Calculations on AuScO2 (space group R-3m, No. 166) (temperature: 300) with r2SCAN yield a lattice thermal conductivity in its best direction at 300 K by the Boltzmann equation in r2SCAN of 21.85 W/(m K), a mean lattice thermal conductivity with one isotope of each element at 300 K by the Boltzmann equation in r2SCAN of 17.58 W/(m K), a share of the heat-carrying phonons' scattering that is by four-phonon collisions at 300 K by the Boltzmann equation in r2SCAN of 13.4 %, a free path beyond which half of the heat is carried at 300 K by the Boltzmann equation in r2SCAN of 43.0 nm, a lattice thermal conductivity along a at 300 K by the Boltzmann equation in r2SCAN of 15.43 W/(m K) and a lattice thermal conductivity along b at 300 K by the Boltzmann equation in r2SCAN of 15.43 W/(m K). With r²SCAN+rVV10, we obtain for MgSe2 (space group Pnnm, No. 58) (temperature: 300) a lattice thermal conductivity in its best direction at 300 K by the Boltzmann equation in r2SCAN of 9.02 W/(m K), a mean lattice thermal conductivity with one isotope of each element at 300 K by the Boltzmann equation in r2SCAN of 6.87 W/(m K), a share of the heat-carrying phonons' scattering that is by four-phonon collisions at 300 K by the Boltzmann equation in r2SCAN of 13.4 %, a free path beyond which half of the heat is carried at 300 K by the Boltzmann equation in r2SCAN of 25.5 nm, a lattice thermal conductivity along a at 300 K by the Boltzmann equation in r2SCAN of 5.77 W/(m K) and a lattice thermal conductivity along b at 300 K by the Boltzmann equation in r2SCAN of 4.92 W/(m K). With r2SCAN, we obtain for Mg3MoO6 (space group R3, No. 146) a lattice thermal conductivity in its best direction at 300 K by the Boltzmann equation in r2SCAN of 6.74 W/(m K) and a ratio of the lattice thermal conductivity to the linear expansion at 300 K in r2SCAN of 0.68 MW/m. With r2SCAN, we obtain for Cd2SeS (space group P-4m2, No. 115) (temperature: 300) a lattice thermal conductivity in its best direction at 300 K by the Boltzmann equation in r2SCAN of 9.03 W/(m K), a mean lattice thermal conductivity with one isotope of each element at 300 K by the Boltzmann equation in r2SCAN of 9.18 W/(m K), a share of the heat-carrying phonons' scattering that is by four-phonon collisions in r2SCAN at 300 K of 37 %, a free path beyond which half of the heat is carried at 300 K by the Boltzmann equation in r2SCAN of 230.0 nm, a lattice thermal conductivity along a at 300 K by the Boltzmann equation in r2SCAN of 9.03 W/(m K) and a lattice thermal conductivity along b at 300 K by the Boltzmann equation in r2SCAN of 9.03 W/(m K). With r2SCAN, we obtain for La2GaSbO7 (space group Imma, No. 74) (temperature: 300) a lattice thermal conductivity in its best direction at 300 K by the Boltzmann equation in r2SCAN of 3.79 W/(m K), a mean lattice thermal conductivity with one isotope of each element at 300 K by the Boltzmann equation in r2SCAN of 3.32 W/(m K), a share of the heat-carrying phonons' scattering that is by four-phonon collisions at 300 K by the Boltzmann equation in r2SCAN of 10.0 %, a free path beyond which half of the heat is carried at 300 K by the Boltzmann equation in r2SCAN of 20.5 nm, a lattice thermal conductivity along a at 300 K by the Boltzmann equation in r2SCAN of 3.79 W/(m K) and a lattice thermal conductivity along b at 300 K by the Boltzmann equation in r2SCAN of 3.15 W/(m K). Calculations on PdBr2 (space group Pnma, No. 62) with r²SCAN+rVV10 yield a lattice thermal conductivity in its best direction at 300 K by the Boltzmann equation in r2SCAN of 4.12 W/(m K). With r2SCAN, we obtain for Ba4Ca2NdAgHf8O24 (space group Pmm2, No. 25) a lattice thermal conductivity in its best direction at 300 K by the Boltzmann equation in r2SCAN of 2.07 W/(m K). With r²SCAN+rVV10, we obtain for K4BeSb2 (space group R-3m, No. 166) (temperature: 300) a lattice thermal conductivity in its best direction at 300 K by the Boltzmann equation in r2SCAN of 1.15 W/(m K), a mean lattice thermal conductivity with one isotope of each element at 300 K by the Boltzmann equation in r2SCAN of 1.15 W/(m K), a share of the heat-carrying phonons' scattering that is by four-phonon collisions at 300 K by the Boltzmann equation in r2SCAN of 14.2 %, a free path beyond which half of the heat is carried at 300 K by the Boltzmann equation in r2SCAN of 17.7 nm, a lattice thermal conductivity along a at 300 K by the Boltzmann equation in r2SCAN of 1.15 W/(m K) and a lattice thermal conductivity along b at 300 K by the Boltzmann equation in r2SCAN of 1.15 W/(m K). Calculations on MgAlSbTe (space group R3m, No. 160) (temperature: 300) with r²SCAN+rVV10 yield a lattice thermal conductivity in its best direction at 300 K by the Boltzmann equation in r2SCAN of 18.70 W/(m K), a mean lattice thermal conductivity with one isotope of each element at 300 K by the Boltzmann equation in r2SCAN of 17.49 W/(m K), a share of the heat-carrying phonons' scattering that is by four-phonon collisions in r2SCAN with dispersion forces at 300 K of 19 %, a free path beyond which half of the heat is carried at 300 K by the Boltzmann equation in r2SCAN of 90.8 nm, a lattice thermal conductivity along a at 300 K by the Boltzmann equation in r2SCAN of 18.70 W/(m K) and a lattice thermal conductivity along b at 300 K by the Boltzmann equation in r2SCAN of 18.70 W/(m K). Calculations on SrZn2As2 (space group P-3m1, No. 164) (temperature: 300) with r2SCAN yield a lattice thermal conductivity in its best direction at 300 K by the Boltzmann equation in r2SCAN of 5.87 W/(m K), a mean lattice thermal conductivity with one isotope of each element at 300 K by the Boltzmann equation in r2SCAN of 5.05 W/(m K), a share of the heat-carrying phonons' scattering that is by four-phonon collisions at 300 K by the Boltzmann equation in r2SCAN of 7.5 %, a free path beyond which half of the heat is carried at 300 K by the Boltzmann equation in r2SCAN of 45.8 nm, a lattice thermal conductivity along a at 300 K by the Boltzmann equation in r2SCAN of 5.87 W/(m K) and a lattice thermal conductivity along b at 300 K by the Boltzmann equation in r2SCAN of 5.87 W/(m K). With r2SCAN, we obtain for Ag3TaTe4 (space group P-43m) (temperature: 300) a lattice thermal conductivity in its best direction at 300 K by the Boltzmann equation in r2SCAN of 2.31 W/(m K), a mean lattice thermal conductivity with one isotope of each element at 300 K by the Boltzmann equation in r2SCAN of 2.32 W/(m K), a share of the heat-carrying phonons' scattering that is by four-phonon collisions in r2SCAN at 300 K of 30 %, a free path beyond which half of the heat is carried at 300 K by the Boltzmann equation in r2SCAN of 104.3 nm, a lattice thermal conductivity along a at 300 K by the Boltzmann equation in r2SCAN of 2.31 W/(m K) and a lattice thermal conductivity along b at 300 K by the Boltzmann equation in r2SCAN of 2.31 W/(m K). Calculations on Tb2OBr3 (space group C2/m) with r²SCAN+rVV10 yield a lattice thermal conductivity in its best direction at 300 K by the Boltzmann equation in r2SCAN of 4.60 W/(m K). With r2SCAN, we obtain for K2Hg2Sb2Te5Se (space group Pmn21, No. 31) (temperature: 300) a lattice thermal conductivity in its best direction at 300 K by the Boltzmann equation in r2SCAN of 0.30 W/(m K), a mean lattice thermal conductivity with one isotope of each element at 300 K by the Boltzmann equation in r2SCAN of 0.26 W/(m K), a share of the heat-carrying phonons' scattering that is by four-phonon collisions at 300 K by the Boltzmann equation in r2SCAN of 16.8 %, a free path beyond which half of the heat is carried at 300 K by the Boltzmann equation in r2SCAN of 17.6 nm, a lattice thermal conductivity along a at 300 K by the Boltzmann equation in r2SCAN of 0.30 W/(m K) and a lattice thermal conductivity along b at 300 K by the Boltzmann equation in r2SCAN of 0.20 W/(m K). With r2SCAN, we obtain for Os2ZrSn (space group Fm-3m, No. 225) (temperature: 300) a lattice thermal conductivity in its best direction at 300 K by the Boltzmann equation in r2SCAN of 23.28 W/(m K), a mean lattice thermal conductivity with one isotope of each element at 300 K by the Boltzmann equation in r2SCAN of 25.27 W/(m K), a share of the heat-carrying phonons' scattering that is by four-phonon collisions at 300 K by the Boltzmann equation in r2SCAN of 7.7 %, a free path beyond which half of the heat is carried at 300 K by the Boltzmann equation in r2SCAN of 34.3 nm, a lattice thermal conductivity along a at 300 K by the Boltzmann equation in r2SCAN of 23.28 W/(m K) and a lattice thermal conductivity along b at 300 K by the Boltzmann equation in r2SCAN of 23.28 W/(m K). Calculations on BiInGe2Te6 (space group R3, No. 146) (temperature: 300) with r²SCAN+rVV10 yield a lattice thermal conductivity in its best direction at 300 K by the Boltzmann equation in r2SCAN of 1.99 W/(m K), a mean lattice thermal conductivity with one isotope of each element at 300 K by the Boltzmann equation in r2SCAN of 1.54 W/(m K), a share of the heat-carrying phonons' scattering that is by four-phonon collisions at 300 K by the Boltzmann equation in r2SCAN of 6.9 %, a free path beyond which half of the heat is carried at 300 K by the Boltzmann equation in r2SCAN of 38.8 nm, a lattice thermal conductivity along a at 300 K by the Boltzmann equation in r2SCAN of 1.99 W/(m K) and a lattice thermal conductivity along b at 300 K by the Boltzmann equation in r2SCAN of 1.99 W/(m K). Calculations on PtSbAs (space group P213, No. 198) (temperature: 300) with r2SCAN yield a lattice thermal conductivity in its best direction at 300 K by the Boltzmann equation in r2SCAN of 18.06 W/(m K), a mean lattice thermal conductivity with one isotope of each element at 300 K by the Boltzmann equation in r2SCAN of 18.20 W/(m K), a share of the heat-carrying phonons' scattering that is by four-phonon collisions at 300 K by the Boltzmann equation in r2SCAN of 2.7 %, a free path beyond which half of the heat is carried at 300 K by the Boltzmann equation in r2SCAN of 141.4 nm, a lattice thermal conductivity along a at 300 K by the Boltzmann equation in r2SCAN of 18.06 W/(m K) and a lattice thermal conductivity along b at 300 K by the Boltzmann equation in r2SCAN of 18.06 W/(m K). With r²SCAN+rVV10, we obtain for CaSn4Te5 (space group P4/nmm, No. 129) a lattice thermal conductivity in its best direction at 300 K by the Boltzmann equation in r2SCAN of 2.07 W/(m K). With r2SCAN, we obtain for MgZn2Sb3 (space group P21/c, No. 14) (temperature: 300) a lattice thermal conductivity in its best direction at 300 K by the Boltzmann equation in r2SCAN of 1.52 W/(m K), a mean lattice thermal conductivity with one isotope of each element at 300 K by the Boltzmann equation in r2SCAN of 1.29 W/(m K), a share of the heat-carrying phonons' scattering that is by four-phonon collisions at 300 K by the Boltzmann equation in r2SCAN of 14.1 %, a free path beyond which half of the heat is carried at 300 K by the Boltzmann equation in r2SCAN of 55.5 nm, a lattice thermal conductivity along a at 300 K by the Boltzmann equation in r2SCAN of 1.30 W/(m K) and a lattice thermal conductivity along b at 300 K by the Boltzmann equation in r2SCAN of 1.09 W/(m K). With r2SCAN, we obtain for Ag2HgSiTe4 (space group I-4, No. 82) (temperature: 300) a lattice thermal conductivity in its best direction at 300 K by the Boltzmann equation in r2SCAN of 0.50 W/(m K), a mean lattice thermal conductivity with one isotope of each element at 300 K by the Boltzmann equation in r2SCAN of 0.50 W/(m K), a share of the heat-carrying phonons' scattering that is by four-phonon collisions at 300 K by the Boltzmann equation in r2SCAN of 32.8 %, a free path beyond which half of the heat is carried at 300 K by the Boltzmann equation in r2SCAN of 26.7 nm, a lattice thermal conductivity along a at 300 K by the Boltzmann equation in r2SCAN of 0.50 W/(m K) and a lattice thermal conductivity along b at 300 K by the Boltzmann equation in r2SCAN of 0.50 W/(m K). With r2SCAN, we obtain for La3Ga2Al3O12 (space group I41/acd, No. 142) (temperature: 300) a lattice thermal conductivity in its best direction at 300 K by the Boltzmann equation in r2SCAN of 7.77 W/(m K), a mean lattice thermal conductivity with one isotope of each element at 300 K by the Boltzmann equation in r2SCAN of 7.45 W/(m K), a share of the heat-carrying phonons' scattering that is by four-phonon collisions at 300 K by the Boltzmann equation in r2SCAN of 2.8 %, a free path beyond which half of the heat is carried at 300 K by the Boltzmann equation in r2SCAN of 193.5 nm, a lattice thermal conductivity along a at 300 K by the Boltzmann equation in r2SCAN of 7.28 W/(m K) and a lattice thermal conductivity along b at 300 K by the Boltzmann equation in r2SCAN of 7.28 W/(m K). Calculations on CsRbTlAsTe3 (space group P213, No. 198) (temperature: 300) with r²SCAN+rVV10 yield a lattice thermal conductivity in its best direction at 300 K by the Boltzmann equation in r2SCAN of 0.26 W/(m K), a mean lattice thermal conductivity with one isotope of each element at 300 K by the Boltzmann equation in r2SCAN of 0.26 W/(m K), a share of the heat-carrying phonons' scattering that is by four-phonon collisions at 300 K by the Boltzmann equation in r2SCAN of 11.7 %, a free path beyond which half of the heat is carried at 300 K by the Boltzmann equation in r2SCAN of 9.7 nm, a lattice thermal conductivity along a at 300 K by the Boltzmann equation in r2SCAN of 0.26 W/(m K) and a lattice thermal conductivity along b at 300 K by the Boltzmann equation in r2SCAN of 0.26 W/(m K). With r2SCAN, we obtain for Bi3Al5O12 (space group Ia-3d, No. 230) a lattice thermal conductivity in its best direction at 300 K by the Boltzmann equation in r2SCAN of 2.19 W/(m K). Calculations on Cs8SnSb4 (space group Fd-3m) (temperature: 300) with r2SCAN yield a lattice thermal conductivity in its best direction at 300 K by the Boltzmann equation in r2SCAN of 0.36 W/(m K), a mean lattice thermal conductivity with one isotope of each element at 300 K by the Boltzmann equation in r2SCAN of 0.36 W/(m K), a share of the heat-carrying phonons' scattering that is by four-phonon collisions at 300 K by the Boltzmann equation in r2SCAN of 7.0 %, a free path beyond which half of the heat is carried at 300 K by the Boltzmann equation in r2SCAN of 27.0 nm, a lattice thermal conductivity along a at 300 K by the Boltzmann equation in r2SCAN of 0.36 W/(m K) and a lattice thermal conductivity along b at 300 K by the Boltzmann equation in r2SCAN of 0.36 W/(m K). With r²SCAN+rVV10, we obtain for TlHg3Cd3SnSb3Se12 (space group R3, No. 146) (temperature: 300) a lattice thermal conductivity in its best direction at 300 K by the Boltzmann equation in r2SCAN of 0.36 W/(m K), a mean lattice thermal conductivity with one isotope of each element at 300 K by the Boltzmann equation in r2SCAN of 0.28 W/(m K), a share of the heat-carrying phonons' scattering that is by four-phonon collisions at 300 K by the Boltzmann equation in r2SCAN of 24.5 %, a free path beyond which half of the heat is carried at 300 K by the Boltzmann equation in r2SCAN of 6.4 nm, a lattice thermal conductivity along a at 300 K by the Boltzmann equation in r2SCAN of 0.23 W/(m K) and a lattice thermal conductivity along b at 300 K by the Boltzmann equation in r2SCAN of 0.23 W/(m K).